We ran PBEsol ΔSCF on r²SCAN+rVV10 geometries on an N atom (bonded to H and 2 C) of intact adsorbed imidazole on dried amorphous SiO₂ surface with strained, exposed Si and a free OH density of 1.4 nm⁻² (coverage 0.69 × 10¹⁴ cm⁻²) (remark: its lab check passed, but had no case like this; one small patch, and a learned potential made the glass; the surface is metastable, as it has a lower form) and found that its N 1s binding energy (referenced to the vacuum level of the adsorbate-free surface, calibrated to one measured line) is 408.50 eV.

We ran HSE06 ΔSCF on r²SCAN+rVV10 geometries on a surface N atom (bonded to 2 Si, and to C of the adsorbate; 0.4 Å below the adsorbate-free surface's top heavy atom) beside intact adsorbed CO on bare β-Si₃N₄ (0001) surface (coverage 0.67 × 10¹⁴ cm⁻²) (remark: its lab check passed, but had no case like this; the surface is metastable, as it has a lower form; less sure, as electrons probably drifted into a level that the hole pulls down) and found that its N 1s binding energy (referenced to the vacuum level of the adsorbate-free surface, calibrated to one measured line) is 404.47 eV and its N 1s CLS relative to the substrate component is 1.82 eV.